Calculated properties

compound; symmetry; case; functional; remark; change in the relaxed work of separation per Sn atom (its segregation energy from the crystal to the new surface, negative if it embrittles) [eV]; relative change in the relaxed work of separation (from the pure crystal's) [%]
Ru; P63/mmc; cleavage through a sheet of Sn on Ru sites in the (0001) plane, 3.95 Sn per nm² or 1 per 4 primitive cells of the plane, neutral cell, cut between atomic planes 2.13 Å apart; r2SCAN+rVV10 on r2SCAN geometries; "the same calculation in r2SCAN missed its lab check; r2SCAN probably overstates the clean faces' magnetism"; -2.31; -22.4